Simulation summary

DFT-r2SCAN gives tetragonal Cu1 Fe1 Zn6 in P4/mmm an occupation n_3d per Fe atom of 7.0, an occupied Fe 3d band centre relative to EF of -2.48 eV, an occupation n_3d per Cu atom of 9.8, an occupied Cu 3d band centre relative to EF of -3.57 eV, an occupation n_3d per Zn atom of 10 and an occupied Zn 3d band centre relative to EF of -7.87 eV.
DFT-r2SCAN predicts that orthorhombic La1 Rh3 Si2 in Imma has an occupation n_5d per La atom of 2.1, an occupied La 5d band centre relative to EF of -3.03 eV, an occupation n_4f per La atom of 0.2, an occupied La 4f band centre relative to EF of -2.27 eV, an occupation n_4d per Rh atom of 8.4 and an occupied Rh 4d band centre relative to EF of -3.04 eV.
DFT-r2SCAN predicts that tetragonal Co2 Hf3 Mn1 in P4/mmm has an occupation n_5d per Hf atom of 3.2, an occupied Hf 5d band centre relative to EF of -2.32 eV, an occupation n_3d per Mn atom of 6.0, an occupied Mn 3d band centre relative to EF of -1.19 eV, an occupation n_3d per Co atom of 7.8 and an occupied Co 3d band centre relative to EF of -2.28 eV.
DFT-r2SCAN predicts that monoclinic Ca8 Ga2 In1 in C2/m has an occupation n_4p per Ga atom of 3.9 and an occupied Ga 4p band centre relative to EF of -1.24 eV.
DFT-r2SCAN gives La4IrGe2 in C2/m an occupation n_4s per Ge atom of 1.4, an occupied Ge 4s band centre relative to EF of -8.04 eV, an occupation n_4p per Ge atom of 2.9 and an occupied Ge 4p band centre relative to EF of -1.91 eV.
r2SCAN+rVV10 predicts that trigonal Ba1 La1 Rh2 Sb2 in P-3m1 has an occupation n_4d per Rh atom of 8.5, an occupied Rh 4d band centre relative to EF of -1.98 eV, an occupation n_5s per Sb atom of 1.6, an occupied Sb 5s band centre relative to EF of -9.47 eV, an occupation n_5p per Sb atom of 3.7 and an occupied Sb 5p band centre relative to EF of -2.80 eV.
r2SCAN+U gives tetragonal Ca1 Mg30 Mn1 O32 in P4/mmm an occupation n_3d per Mn atom of 5.2, an occupied Mn 3d band center relative to the valence band maximum of -2.52 eV, an occupation n_2p per O atom of 5.5 and an occupied O 2p band center relative to the valence band maximum of -3.71 eV.
DFT-r2SCAN predicts that orthorhombic Ru3 Si5 Tb2 in Ibam has an occupation n_5d per Tb atom of 2.3, an occupied Tb 5d band centre relative to EF of -2.96 eV, an occupation n_4d per Ru atom of 7.5, an occupied Ru 4d band centre relative to EF of -2.80 eV, an occupation n_3p per Si atom of 2.7 and an occupied Si 3p band centre relative to EF of -3.90 eV.
DFT-r2SCAN predicts that SrTiOsO6 in C2 has an occupation n_3d per Ti atom of 2.0, an occupied Ti 3d band center relative to the valence band maximum of -4.23 eV, an occupation n_5d per Os atom of 5.0, an occupied Os 5d band center relative to the valence band maximum of -5.39 eV, an occupation n_2p per O atom of 4.9 and an occupied O 2p band center relative to the valence band maximum of -3.67 eV.
DFT-r2SCAN predicts that tetragonal Co1 Ni1 Pd1 in I4mm has an occupation n_3d per Co atom of 7.7, an occupied Co 3d band centre relative to EF of -2.84 eV, an occupation n_3d per Ni atom of 8.8, an occupied Ni 3d band centre relative to EF of -2.13 eV, an occupation n_4d per Pd atom of 9.3 and an occupied Pd 4d band centre relative to EF of -3.41 eV.
DFT-r2SCAN predicts that rhombohedral Nb2 O6 Sn1 in R3m has an occupation n_5s per Sn atom of 1.7, an occupied Sn 5s band center relative to the valence band maximum of -3.50 eV, an occupation n_5p per Sn atom of 1.0, an occupied Sn 5p band center relative to the valence band maximum of -2.68 eV, an occupation n_4d per Nb atom of 2.5 and an occupied Nb 4d band center relative to the valence band maximum of -4.22 eV.
DFT-r2SCAN predicts that triclinic Cs2 Ge1 O13 P4 in P-1 has an occupation n_5p per Cs atom of 6.0, an occupied Cs 5p band center relative to the valence band maximum of -5.29 eV, an occupation n_4s per Ge atom of 0.6, an occupied Ge 4s band center relative to the valence band maximum of -9.60 eV, an occupation n_4p per Ge atom of 1.0 and an occupied Ge 4p band center relative to the valence band maximum of -6.52 eV.
r2SCAN+rVV10 predicts that monoclinic Ag1 S8 V4 in Pm has an occupation n_4d per Ag atom of 9.8, an occupied Ag 4d band centre relative to EF of -4.05 eV, an occupation n_3d per V atom of 3.8, an occupied V 3d band centre relative to EF of -2.57 eV, an occupation n_3p per S atom of 4.5 and an occupied S 3p band centre relative to EF of -3.55 eV.
DFT-r2SCAN gives monoclinic Np1 S6 Sc3 in P21/m an occupation n_3d per Sc atom of 1.6, an occupation n_6d per Np atom of 2.0, an occupation n_5f per Np atom of 4.2, an occupied Np 5f band center relative to the valence band maximum of -0.58 eV, an occupation n_3p per S atom of 4.7 and an occupied S 3p band center relative to the valence band maximum of -3.35 eV.
DFT-r2SCAN gives Sr3Ru2Sn7 in Cmmm an occupation n_4d per Ru atom of 7.7, an occupied Ru 4d band centre relative to EF of -2.04 eV, an occupation n_5s per Sn atom of 1.5, an occupied Sn 5s band centre relative to EF of -7.31 eV, an occupation n_5p per Sn atom of 2.8 and an occupied Sn 5p band centre relative to EF of -2.46 eV.
DFT-r2SCAN predicts that tetragonal Sc3 Sn2 in P4/mbm has an occupation n_3d per Sc atom of 1.8, an occupied Sc 3d band centre relative to EF of -1.30 eV, an occupation n_5s per Sn atom of 1.4, an occupied Sn 5s band centre relative to EF of -7.70 eV, an occupation n_5p per Sn atom of 3.3 and an occupied Sn 5p band centre relative to EF of -2.44 eV.
r2SCAN+rVV10 gives SrAuScTe3 in P21/m an occupation n_5d per Au atom of 9.8, an occupied Au 5d band center relative to the valence band maximum of -4.49 eV, an occupation n_3d per Sc atom of 1.7, an occupied Sc 3d band center relative to the valence band maximum of -2.67 eV, an occupation n_5s per Te atom of 1.8 and an occupied Te 5s band center relative to the valence band maximum of -11.39 eV.
DFT-r2SCAN predicts that tetragonal Ga2 Ru3 Ta1 in P4/mmm has an occupation n_4p per Ga atom of 2.1 and an occupied Ga 4p band centre relative to EF of -4.01 eV.
r2SCAN+rVV10 gives Cs2AsH in Cmcm an occupation n_1s per H atom of 1.1 and an occupied H 1s band center relative to the valence band maximum of -6.15 eV.
DFT-r2SCAN gives orthorhombic In2 O4 Zn1 in Pnma an occupation n_3d per Zn atom of 9.9, an occupied Zn 3d band center relative to the valence band maximum of -5.05 eV, an occupation n_5s per In atom of 0.6, an occupied In 5s band center relative to the valence band maximum of -5.02 eV, an occupation n_5p per In atom of 0.7 and an occupied In 5p band center relative to the valence band maximum of -3.30 eV.
DFT-r2SCAN gives Ag7Zn2GaSn2 in Cmmm an occupation n_4p per Ga atom of 2.5, an occupied Ga 4p band centre relative to EF of -3.24 eV, an occupation n_5s per Sn atom of 1.7, an occupied Sn 5s band centre relative to EF of -7.43 eV, an occupation n_5p per Sn atom of 3.3 and an occupied Sn 5p band centre relative to EF of -3.23 eV.
r2SCAN+rVV10 gives KLa5Te8 in I-4 an occupation n_3p per K atom of 6.0, an occupied K 3p band center relative to the valence band maximum of -13.44 eV, an occupation n_5d per La atom of 1.9, an occupation n_4f per La atom of 0.2, an occupied La 4f band center relative to the valence band maximum of -1.10 eV and an occupation n_5s per Te atom of 1.7.
DFT-r2SCAN gives cubic Ge13 Ir4 Tb3 in Pm-3n an occupation n_5d per Tb atom of 2.2, an occupied Tb 5d band centre relative to EF of -3.67 eV, an occupation n_5d per Ir atom of 8.0, an occupied Ir 5d band centre relative to EF of -3.73 eV, an occupation n_4s per Ge atom of 1.5 and an occupied Ge 4s band centre relative to EF of -8.71 eV.
r2SCAN+U+rVV10 predicts that triclinic Mn(H2PO4)2·4H2O in P-1 has an occupation n_2p per O atom of 5.0 and an occupied O 2p band center relative to the valence band maximum of -4.68 eV.
DFT-r2SCAN gives Dy5Ni2Sb in I4/mcm an occupation n_5p per Sb atom of 3.8 and an occupied Sb 5p band centre relative to EF of -3.17 eV.
r2SCAN+U gives Mg2InWO6 in P1 an occupation n_5s per In atom of 0.5, an occupied In 5s band center relative to the valence band maximum of -6.95 eV, an occupation n_5p per In atom of 0.7, an occupied In 5p band center relative to the valence band maximum of -5.44 eV, an occupation n_5d per W atom of 3.2 and an occupied W 5d band center relative to the valence band maximum of -5.16 eV.
DFT-r2SCAN gives orthorhombic H2 O3 P1 Tl1 in Pna21 an occupation n_3p per P atom of 1.5, an occupied P 3p band center relative to the valence band maximum of -5.72 eV, an occupation n_2p per O atom of 5.0 and an occupied O 2p band center relative to the valence band maximum of -3.15 eV.
DFT-r2SCAN gives Mg5Ag in R32 an occupation n_4d per Ag atom of 9.9 and an occupied Ag 4d band centre relative to EF of -5.18 eV.
DFT-r2SCAN gives rhombohedral Ba1 Sr2 Zn9 in R-3m an occupation n_5p per Ba atom of 6.0, an occupied Ba 5p band centre relative to EF of -13.64 eV, an occupation n_3d per Zn atom of 10 and an occupied Zn 3d band centre relative to EF of -7.34 eV.
DFT-r2SCAN gives hexagonal S1 V1 in P-6m2 an occupation n_3d per V atom of 4.1, an occupied V 3d band centre relative to EF of -2.66 eV, an occupation n_3p per S atom of 4.5 and an occupied S 3p band centre relative to EF of -6.06 eV.
DFT-r2SCAN gives cubic Co2 Ga1 Mo1 in Fm-3m an occupation n_4p per Ga atom of 2.6 and an occupied Ga 4p band centre relative to EF of -4.16 eV.
DFT-r2SCAN predicts that rhombohedral Cr3 Hf2 Si1 in R-3m has an occupation n_5d per Hf atom of 3.1, an occupied Hf 5d band centre relative to EF of -1.87 eV, an occupation n_3d per Cr atom of 5.2, an occupied Cr 3d band centre relative to EF of -1.75 eV, an occupation n_3p per Si atom of 3.0 and an occupied Si 3p band centre relative to EF of -3.79 eV.